LiTlTcF6 (space group P-31c) was studied in r²SCAN, where its ab-plane hole mass equals 26 m0.
Within r2SCAN+rVV10, CH3OSCl (space group P2_1/c, No. 14) is found to have a hole effective mass mh* at 9° from [100] of 0.97 m0, a mh* (∥ b) of 3.0 m0 and a hole mass 9° off the ab-plane normal of 3.5 m0.
Within r²SCAN, Sr2InReN4 (space group P-1, No. 2) is found to have a hole effective mass along a direction 14° from [110] of 0.65 m0, a hole effective mass along a direction 16° from [101] of 1.9 m0 and a hole effective mass along a direction 22° from [1−1−1] of 5.2 m0.
Tl2Zn3RhF12 (space group C2/m, No. 12) was studied in r²SCAN, where its mh* (∥ b) equals 0.95 m0 and its a-axis hole mass mh,a equals 1.1 m0.
Within r²SCAN, KMnAlH6 (space group P-6m2, No. 187) is found to have an ab-plane hole mass of 2.6 m0 and a m*h,∥c of 30 m0.
Rb3MgCd2Br9 (space group P-3m1, No. 164) was studied in r2SCAN+rVV10, where its ab-plane hole mass equals 1.6 m0 and its m*h,∥c equals 1.7 m0.
Cs(NH3)2NH2 (space group C222_1, No. 20) was studied in r2SCAN+rVV10, where its mh* (∥ b) equals 2.5 m0, its m*h,∥c equals 12 m0 and its a-axis hole mass mh,a equals 12 m0.
Within r2SCAN+U, Mn2InPaO6 (space group R3, No. 146) is found to have an ab-plane hole mass of 4.5 m0 and a m*h,∥c of 6.3 m0.
K2Na2NpO4 (space group C2/m) was studied in r²SCAN, where its mh* (∥ b) equals 26 m0.
Li3RaSb2 (space group C2/m, No. 12) was studied in r2SCAN+rVV10, where its mh* (∥ b) equals 0.28 m0, its m*h,∥c equals 0.66 m0 and its hole effective mass perpendicular to the bc plane equals 4.5 m0.
Hf2ON2 (space group P1, No. 1) was studied in r²SCAN, where its hole effective mass along a direction 8° from [011] equals 1.2 m0, its hole effective mass along a direction 15° from [110] equals 1.7 m0 and its hole effective mass along a direction 14° from [1−11] equals 4.5 m0.
Within r²SCAN, CuCd2V2O8 (space group P-1, No. 2) is found to have a hole effective mass along a direction 8° from [110] of 7.1 m0, a hole effective mass along a direction 18° from [10−1] of 13 m0 and a hole effective mass along a direction 21° from [1−10] of 38 m0.
RbScPuBr6 (space group P-31c) was studied in r2SCAN+rVV10, where its ab-plane hole mass equals 21 m0.
Tl2US3 (space group P2_1/m, No. 11) was studied in r2SCAN+rVV10, where its mh* (∥ b) equals 1.1 m0.
Li4ZrIrO6 (space group C2) was studied in r²SCAN, where its hole band mass in a direction inclined at 20° to [001] equals 3.3 m0, its hole effective mass at 20° from the normal to the bc plane equals 5.2 m0 and its mh* (∥ b) equals 12 m0.
Ba2SrTeO6 (space group R-3, No. 148) was studied in r²SCAN, where its ab-plane hole mass equals 4.3 m0 and its m*h,∥c equals 4.0 m0.